Computed values

[harmonic transition-state theory on optB88-vdW//rev-vdW-DF2] SiClCH3* → SiCH3* + Cl* on Si/Ti-terminated Ti5Si3(0001) (remark: the same calculation in rev-vdW-DF2 missed its lab check on barriers; the program warned about an electronic state; the barrier may be too low, as DFT didn't follow the whole path; the saddle is mainly another motion than the bond's breaking): log10 of the forward rate constant in s⁻¹ (200 °C) = 11.5, log10 of the forward rate constant in s⁻¹ (300 °C) = 11.8, log10 of the forward rate constant in s⁻¹ (400 °C) = 12.1, log10 of the backward rate constant in s⁻¹ (300 °C, per site at unit coverages) = 2.7
[DD-PBE0 on HSE06 geometries] sapphire (aluminum oxide), Au interstitial (Au_i), charge 0, spin 1/2, about C1 symmetry, nucleus: O with 4 Al at 1.84 to 2.10 Å, 2.68 Å from the atom with the most spin (remark: this charge is never the stable one): isotropic ¹⁷O hyperfine coupling a = -52.2 MHz, axial ¹⁷O hyperfine coupling b (A∥ = a + 2b) = -4.14 MHz, quadrupole coupling eQVzz/h of ¹⁷O = 2.17 MHz, net spin on the atom (in its Voronoi cell) = 0.031 electrons
[r²SCAN on r²SCAN+rVV10 geometries] hydroxylated monoclinic ZrO2(-111), with 4.5 bridging OH per nm², surface O atom (bonded to 3 Zr, and to Si of the adsorbate; 0.9 Å below the adsorbate-free surface's top heavy atom) beside intact adsorbed SiF4, coverage 0.75 per nm² (remark: a bond of the surface opens): Bader charge of O (ground state) = -1.46 e, Bader charge of O (with the core hole, counting its charge) = -0.88 e
[HISS] monoclinic hafnia, O–H complex (O_i–H_i), net spin moment: 1 μB for charge +2, 0 μB for charge +1, metastable defect configuration for charge +1 (remark: the pair isn't bound at some charges; one charge is only metastable; from an extrapolated curve; such values missed their lab check): relaxation energy (charge +2, from the geometry of charge +1) = 1.68 eV
[transition-state theory on r²SCAN+rVV10] Si(110) surface with each topmost Si atom bonded to one F atom, etch step (*Si)(*SiF)SiF2 + F2(g) → (*Si)SiF3 + *SiF2 (F2 breaking the Si-Si chain bond; once the site has reacted with 1 F2), cell area 1.25 nm² (remark: this method missed its lab check on barriers; a lower path may exist; for an etchant aimed at that atom, though a free one may go elsewhere): log10 of the rate of crossing the barrier in s⁻¹ (from the gas at 1 Torr, per free site, 25 °C) = 4.9, log10 of the rate of crossing the barrier in s⁻¹ (from the gas at 1 Torr, per free site, 250 °C) = 4.2, log10 of the rate of crossing the barrier in s⁻¹ (from the gas at 1 Torr, per free site, 600 °C) = 4.1, log10 of the rate constant of crossing the barrier in s⁻¹ (from the adsorbed state, 25 °C) = 11.6, log10 of the rate constant of crossing the barrier in s⁻¹ (from the adsorbed state, 250 °C) = 11.8
[rev-vdW-DF2//r²SCAN+rVV10] bare Cu(111) facet, reaction CoCp(CO)2 → Co(C5H5)(CO)* + CO* (dissociative adsorption), 0.88 nm² supercell (remark: r2SCAN+rVV10 missed its lab check on barriers; a structure isn't fully relaxed): activation barrier (from the adsorbed state) = 0.29 eV, transition-state energy (relative to the separated reactants) = -0.60 eV, reverse barrier = 0.46 eV, overall barrier (largest rise from any state to a later one) = 0.29 eV
[LAK on r²SCAN geometries] amorphous Ga-Zn oxide (Ga:Zn = 2:1), Ga atom (neighbours O at 1.84, 1.85 and 1.97 Å; H at 1.56 Å; nearest metal Zn at 3.06 Å; 1.56 Å from the defect) at interstitial H (charge -1; as H on metal; nearest metals Ga at 1.6 Å, Ga at 2.0 Å, Ga at 2.5 Å, Ga at 3.1 Å and Zn at 3.4 Å) (remark: such values missed their lab check; a learned potential made the glass; usually not the lowest form at this charge; the sign means little, as η is near 1): quadrupole coupling C_Q of ⁷¹Ga = 18.3 MHz, field-gradient asymmetry η = 0.94
[HISS] near-interface Si vacancy, ZrO2/SiO2 on (001) Si, Si region, 7.2 Å from its upper (001) boundary with SiO2 (interface no. 1), 4 Si in the site's first coordination shell (remark: one site in one model; shallow levels aren't counted; a nearby site is lower; a lower state of another sort isn't counted; the defect moves or rebonds away from this site): stable charge with the Fermi level at the VBM of Si = 1 e, stable charge with the Fermi level at the CBM of Si = -2 e
[DD-r²SCAN] α-quartz silica (space group P3221), P–C complex (P_Si–C_O), global-minimum configuration found for each charge state (remark: not checked against measurements): relaxation volume (charge +1, Fermi level at the valence band top) = -0.6 Å³, relaxation volume (charge +1, Fermi level at the conduction band bottom) = 20.1 Å³
[r²SCAN ΔSCF] a-In–Ga–Zn–O with cation ratio In:Ga:Zn = 2:1:1, In atom (neighbours O at 2.08, 2.13, 2.32, 2.37 and 2.49 Å; H at 1.77 Å; nearest metal In at 3.27 Å; 1.77 Å from the defect) at an O vacancy with one H 2.6 Å away (charge -1; as H on metal; the missing O was bonded to 3 In; the metals nearest to the vacant site are In at 1.7 Å, In at 1.8 Å, In at 2.3 Å, In at 3.1 Å and Ga at 3.4 Å) (remark: not checked against measurements; a learned potential made the glass; it may ionize in a larger cell; metals trap two of the electrons, and in HSE06 such forms are almost never as stable as charge +1; without the cell's charged background, about 0.2 eV higher per unit of positive charge): core-level In 3d binding-energy shift (relative to its element's mean in the defect-free film) = -0.17 eV
[r²SCAN+rVV10] initially bare bixbyite In2O3(111), after adsorbing 6.8 H per nm², 1.78 nm² cell (remark: a rebuilt layer, which a real surface needn't reach; electrons probably enter the slab's conduction band, so it's sensitive to the cell and method): number of broken back bonds in the cell = 13
[ωB97M-V//ωB97X-D3(BJ)] the gas-phase reaction Ru(C2H5)Cp(CO)2 + Si(NH2)(OSiH3)3 → Ru(NH2)Cp(CO)2 + Si(OSiH3)3(CH2CH3), second reactant: a molecular model of an amino group on oxide; surface modeled: silicon oxynitride: Eckart tunneling factor at the highest transition state (100 °C) = 1, Eckart tunneling factor at the highest transition state (200 °C) = 1, Eckart tunneling factor at the highest transition state (300 °C) = 1, Eckart tunneling factor at the highest transition state (400 °C) = 1
[r²SCAN+rVV10] AlMe2(OiPr) adsorbed on fluorinated rutile SnO2(110), with 4.7 terminal F and 4.7 bridging F per nm², coverage 0.78 × 10¹⁴ cm⁻², molecular state (remark: the gap nearly closes, so it's sensitive to the cell and method; at best metastable, as a reacted form is lower in r2SCAN+rVV10): deformation energy of the surface = 1.55 eV, deformation energy of the adsorbate = 1.03 eV, interaction energy of the deformed adsorbate and surface = -4.39 eV, nonlocal dispersion term of the adsorption energy = -0.58 eV
[transition-state theory on RPBE with PBEsol's prefactor] a single V adatom on Rh(111) (remark: the same calculation in r2SCAN+rVV10 missed its lab check on barriers): rate per path of hopping in the easiest direction (25 °C) = 1.9e+06 s⁻¹, rate per path of hopping in the easiest direction (100 °C) = 3.4e+07 s⁻¹, rate per path of hopping in the easiest direction (250 °C) = 9.5e+08 s⁻¹, rate per path of hopping in the easiest direction (400 °C) = 6e+09 s⁻¹
[HSE06] O vacancy in amorphous In–Ga–O with a cation ratio In:Ga of 2:1, O site coordinated to 4 In, mean of 5 sites (remark: a learned potential made the glass; not checked against measurements; the RPA puts such levels lower in energy; some of its traps are shallow in r2SCAN, and may ionise in a larger cell; leaves out sites that trap nothing; at some sites another trap is over 1 eV lower): transition level below conduction band (+2/0) = -0.28 eV
[PBEsol] 3-atom cobalt nucleus on the clean α-MoO3(010) surface, most stable configuration found, no reaction with the surface (remark: the same calculation in r2SCAN+rVV10 missed its lab check; an atom lies within the surface; includes the cost of raising sunken adatoms to the surface): binding energy per atom against isolated adatoms (positive if bound) = -0.50 eV